## clean Si(001)-(2×1) under −1.5% biaxial strain, reaction SiHCl3(g) → SiHCl2* + Cl* (dissociative adsorption; the two halves go to the two atoms of one dimer) at whichever two nearby dimer atoms give the lowest path (bare Si and bare Si), surface supercell of 2.29 nm²
transition-state theory on r2SCAN+rVV10 results
remark: this method missed its lab check on barriers
log10 of the rate in s⁻¹ per unoccupied site for gas-phase reactant at 1 Torr crossing the barrier at 400 °C: 2.2
log10 of the rate in s⁻¹ per unoccupied site for gas-phase reactant at 1 Torr crossing the barrier at 600 °C: 2.0
log10 of the rate in s⁻¹ per unoccupied site for gas-phase reactant at 1 Torr crossing the barrier at 800 °C: 2.0
log10 of the rate in s⁻¹ per unoccupied site for gas-phase reactant at 1 Torr crossing the barrier at 1000 °C: 1.9
log₁₀ of the first-order rate constant for reaction from the adsorbed state, in s⁻¹, at 400 °C: 10.6
log₁₀ of the first-order rate constant for reaction from the adsorbed state, in s⁻¹, at 600 °C: 10.8

## H/Si(001)-(2×1) surface, reaction GaCH3(g) + H* → GaH(CH3)* (insertion in a surface bond) at a surface Ge atom next to Si, simulation cell of area 2.36 nm²
transition-state theory on r2SCAN+rVV10 results
remark: not checked against measurements
log10 of the gas-surface reaction rate per available site (s⁻¹) at a reactant partial pressure of 1 Torr and 400 °C: 1.7
log10 of the gas-surface reaction rate per available site (s⁻¹) at a reactant partial pressure of 1 Torr and 600 °C: 2.1
log10 of the gas-surface reaction rate per available site (s⁻¹) at a reactant partial pressure of 1 Torr and 800 °C: 2.3
log10 of the gas-surface reaction rate per available site (s⁻¹) at a reactant partial pressure of 1 Torr and 1000 °C: 2.5
log10 of the first-order rate constant in s⁻¹ for barrier crossing from the adsorbed state at 400 °C: 6.7
log10 of the first-order rate constant in s⁻¹ for barrier crossing from the adsorbed state at 600 °C: 7.9